Simulation summary

formula, system, method, remark, result
the sublimation Al2(CH2SiMe3)4(OSiMe3)2(s) → Al2(CH2SiMe3)4(OSiMe3)2(g) (CH2SiMe3 has SMILES C[Si](C)(C)[CH2-]), "molecular crystal, space group P-1, 2 formula units per primitive cell, hypothetical packing copied from the In analogue", r²SCAN-D4//rev-vdW-DF2, the same calculation in rev-vdW-DF2 missed its lab check on differences between like compounds, "static-lattice sublimation energy 138.3 kJ mol⁻¹; enthalpy of sublimation at 298 K, estimated as the static sublimation energy minus 2RT 133.3 kJ mol⁻¹; D4 term of the sublimation energy excluding zero-point and thermal effects 105.9 kJ mol⁻¹"
α-Ga2O3:W (R-3c) with 1.56% of Ga replaced by W (6.5 × 10^20 cm^-3), "periodically doped with neutral impurities, r2SCAN cell parameters from before doping, excluding SOC", r2SCAN, not checked against measurements, net magnetic moment per dopant 2.93 μ_B; W magnetic moment 2.22 μ_B; magnetic moment on the atoms neighboring W 0.13 μ_B